Computed values

formula	case	method	remark	Bader charge of the reacting Ti atom at the transition state [e]	Bader charge of the reacting Ru atom at the transition state [e]	Bader charge of the reacting O atom at the transition state [e]
bare TiN(100) surface	reaction RuO4 → RuO3* + O* at a full inhibitor layer of octylphosphonic acid (bound by OctPO3H2 → PC8H18O3* + ½ H2; 5.0 per nm²), slab cell with a surface area of 1.78 nm²	r²SCAN+rVV10	its electronic state is in doubt; other bonds change too	1.93	1.19	-1.19